{"compound": "(11-21) ScBe5 surface", "space_group": "P6/mmm, No. 191", "method": "r²SCAN", "surface energy [J/m²]": 2.38}
{"compound": "caesium antimony bromide (Cs3Sb2Br9)", "space_group": "P-3m1, No. 164", "method": "r2SCAN+rVV10", "energy of formation [eV per atom]": -1.35}
{"compound": "scandium oxide fluoride (ScOF)", "space_group": "Pbca, No. 61", "method": "r²SCAN", "electronic permittivity by r2SCAN": 3.51}
{"compound": "SrOsO5", "space_group": "P21/c", "system": "(11-1) surface", "method": "r2SCAN+rVV10", "semilocal ionisation energy [eV]": 7.01, "semilocal electron affinity [eV]": 5.40}
{"compound": "manganese silicon telluride (Mn3Si2Te6)", "space_group": "P-31c, No. 163", "method": "r²SCAN", "bulk modulus [GPa]": 36}
{"compound": "PbThF8", "space_group": "I-4, No. 82", "method": "HSE06", "theoretical band gap [eV]": 5.18}
{"compound": "VFeP2", "space_group": "P63/mmc", "method": "r²SCAN", "remark": "the magnetic order is undecided", "net moment [μB per atom]": 0.00}
{"compound": "SnO grown in a hydrogen ambient (10^−2.5 bar, 295 °C, anion share 1) with Na at a doping level of 10^17.9 cm⁻³ and given a post-growth anneal at 275 °C", "method": "r2SCAN", "remark": "hydrogen from H2 or its compound with the anion, whichever gives it the lower chemical potential; an upper limit", "log10 of the compensating charge per cm³": 12}